{"formula": "4H-carborundum", "case": "point defect Cu_{Si}, 4H polytype, charge -2, spin 1/2, on the hexagonal site of Si, about Cs symmetry, nucleus: Si with 4 C at 1.85 to 1.91 Å, 3.05 Å from the atom with the most spin, mean of 2 alike", "xc": "HSE", "remark": "rough, as it's sensitive to the k-mesh; the isotropic part lacks core polarization", "²⁹Si HFC Axx (principal value of smallest magnitude) [MHz]": 8.58, "middle principal silicon-29 HFC value by magnitude [MHz]": 11.5, "silicon-29 hyperfine interaction along the principal axis of strongest coupling [MHz]": 12.1}
{"formula": "β-trisilicon tetranitride", "case": "Al_{Si}-Hᵢ, charge -1, spin 1/2, about Cs symmetry, nucleus: Si with 4 N at 1.70 to 1.75 Å, 3.0 Å from the atom with the most spin, mean of 2 alike", "xc": "HSE", "remark": "this charge is never the stable one; the isotropic part lacks core polarization", "²⁹Si HFC Axx (principal value of smallest magnitude) [MHz]": 0.00, "middle principal silicon-29 HFC value by magnitude [MHz]": 1.75, "silicon-29 hyperfine interaction along the principal axis of strongest coupling [MHz]": 2.04}
{"formula": "diamond cubic elemental silicon", "sg": "Fd3̄m", "case": "C_{Si}-Va_{Si}, charge +1, spin 1/2, about C3v symmetry, nucleus: Si with 4 Si at 2.35 to 2.36 Å, 6.16 Å from the atom with the most spin, mean of 3 alike", "xc": "HSE", "remark": "sensitive to the k-mesh; the isotropic part lacks core polarization", "²⁹Si HFC Axx (principal value of smallest magnitude) [MHz]": -1.55, "middle principal silicon-29 HFC value by magnitude [MHz]": -1.56, "silicon-29 hyperfine interaction along the principal axis of strongest coupling [MHz]": -4.85}
{"formula": "sinoite (disilicon dinitride oxide)", "case": "F_{O}-Va_{Si}, charge -1, spin 1, about C1 symmetry, nucleus: Si with 1 O at 1.63 Å and 3 N at 1.69 to 1.74 Å, 1.69 Å from the atom with the most spin", "xc": "HSE", "remark": "the isotropic part lacks core polarization", "²⁹Si HFC Axx (principal value of smallest magnitude) [MHz]": 12.6, "middle principal silicon-29 HFC value by magnitude [MHz]": 16.0, "silicon-29 hyperfine interaction along the principal axis of strongest coupling [MHz]": 16.3}